Calculated properties

YCu2GeSi (I4mm) was studied in r2SCAN, where its real part of the dielectric function at 633 nm equals -0.15 and its imaginary part of the dielectric constant at a wavelength of 633 nm equals 18.